First-principles data

Compound & Symmetry & System & Method & Result \\
\hline
La27WPt17 & P1 & (11-1) surface & r2SCAN & surface energy 0.8 J/m2 \\
monoclinic Ag2CdGeTeSe3 & #8 & - & HSE06 & calculated smallest direct gap 0.69 eV; calculated electronic band gap Eg with SOC included 0.61 eV \\